Computed values

the reaction MoOCl4* + Si* → MoOCl3* + SiCl* on Mo(321) | rev-vdW-DF2 (remark: this method missed its lab check; close to its periodic image, so may depend on the cell's size; only an estimate, as no saddle converged; further bonds break past the saddle) | barrier height from the separately adsorbed reactants 0.24 eV
reaction of adsorbed cyclo[C(C(C)(CH3))CHCHC(CH3)CHCH] with adsorbed O to adsorbed cyclo[C(C(C)(CH3))CHCHC(CH2)CHCH] and OH on Ru(0001) | rev-vdW-DF2 (remark: this method missed its lab check) | barrier height from the separately adsorbed reactants 1.61 eV